[TASK] Si dangling bond (backed by three C) with B in place of the Si near the interface of SiO2 on the polar faces of 4H-SiC (model 3), 0.7 Å inside 4H-SiC from interface 1, SiO2/4H-SiC on the (0001) Si face (remark: one site in one model; the same calculation in HSE06 missed its lab check): transition level above valence band of 4H-SiC (0/-1) = 2.93 eV
[r²SCAN] near-interface oxygen vacancy at Al2O3/4H-SiC(0001), 0.8 Å from interface 1 on the amorphous Al2O3 side, Si-face (0001) 4H-SiC/Al2O3 interface (remark: one site in one model; one charge is only metastable; includes a wider rearrangement of the stack; the same calculation in HSE06 missed its lab check): transition level above valence band of 4H-SiC (0/-1) = 4.24 eV